gaseous NiOI (name: iodooxonickel) was studied in ωB97M-V//ωB97X-D3(BJ) (remark: spin-contaminated; lacks the spin-orbit correction), where its cation relaxation energy (E_rearranged − E_neutral geometry) equals -0.56 eV.